Computed values

compound  space group  case  functional  remark  log₁₀[D(100 °C)/(m² s⁻¹)]  log₁₀[D(400 °C)/(m² s⁻¹)]  log₁₀[D(800 °C)/(m² s⁻¹)]  apparent activation energy of the diffusion coefficient at 400 °C [eV]  log₁₀ of the diffusivity prefactor in m²/s at 400 °C
cubic cobalt monoaluminide  Pm-3m  P_i migration  RPBE + harmonic transition-state theory on rescaled r2SCAN geometries and vibrations  not checked against measurements; run without spin, though r2SCAN would give the crystal moments; the small cell strains the interstitial, raising its energy; the small cell strains the saddle, raising its energy; most of the impurity would be trapped at vacancies, so a measured diffusivity would be lower  -10.3  -9.0  -8.4  0.22  -7.3